Calculated properties

Crystal & Space group & Case & Theory & Remark & Result & experiment \\
\hline
In4N2PAs & I-4 & +3% biaxial strain in the (001) plane & PET-OMAD-S (machine-learned potential) & without LO-TO splitting & highest optical phonon frequency at Γ 480 cm^-1 & - \\
Cd2 S3 Se1 Zn2 & P1 & - & r²SCAN & - & hole effective mass m$_{h}$* harmonically averaged over directions 0.442 m₀ & - \\
Ba1 Ge3 Si1 Sr3 & Pmm2 & - & MS-PBEl & - & electronic DOS in a window of about ±0.2 eV centered on the Fermi energy 0.288 states/eV per atom & - \\
CsLiZn2P2 & P-3m1 & - & PBEsol & - & elastic Debye temperature θ$_{D}$ 303.8 K & - \\
Sr2RuGa & R3m & - & HSEsol & - & lowest ω$_{opt}$(Γ) (< 0 if imaginary) 72.75 cm^-1 & - \\
gamma titanium monoaluminide & - & -1% strain applied along the [001] axis & LDA & - & lowest ω$_{opt}$(Γ) (< 0 if imaginary) 278.8 cm^-1 & - \\
Cd2 Mg1 S4 Zn1 & P$\bar{4}$2m & - & LDA & - & longitudinal sound speed in the polycrystalline material 4.865 km/s; polycrystalline transverse sound velocity 2.281 km/s; elastic Debye temperature θ$_{D}$ 273.2 K & - \\
Al4P2AsSb & I-4 & - & PBEsol+D3 & doubtful & electron band mass 0.26 m₀ & - \\
B2 N1 P1 & R3m & - & HSE06 & - & calculated VBM–CBM gap 1.06 eV & - \\
Be4 Cd1 S1 Se4 & I$\bar{4}$m2 & - & PET-MAD-S 1.6 (machine-learned potential) & - & lowest ω$_{opt}$(Γ) (< 0 if imaginary) 52.04 cm^-1 & - \\
Cd1 Mg2 Se5 Zn2 & R3m & under biaxial strain of +1.5% in the (0001) plane, other dimensions fixed & PBEsol & without LO-TO splitting & highest optical phonon frequency at Γ 306 cm^-1 & - \\
As1 Ga4 N2 P1 & R3m & - & PBEsol & - & enthalpy of formation -0.16 eV per atom & - \\
Ag1 La1 Sn1 & P6$_{3}$/mmc & - & HSE06 & - & electronic DOS in a window of about ±0.2 eV centered on the Fermi energy 0.195 states/eV per atom & - \\
Ba1 Be1 O4 Si1 & Cm & - & RPA@r2SCAN & - & enthalpy of formation -3.23 eV per atom & - \\
Cd1 Pb2 S4 Sn1 & R$\bar{3}$m & - & r²SCAN & - & D$_{calc}$ 6.575 g cm⁻³; average nearest-neighbor distance ⟨d$_{NN}$⟩ 2.870 Å; lattice constant a 4.101 Å; c-axis length 40.25 Å; mean S-site bond distance (CN = 6) 2.904 Å & - \\
chalcopyrite zinc silicon diphosphide & - & (001) in-plane biaxial strain of +1% & DD-RSH-CAM & - & calculated minimum direct band gap 1.850 eV & unstrained ZnSiP2 (I-42d): smallest direct gap = 3.03 eV (80 K, thermoreflection) \\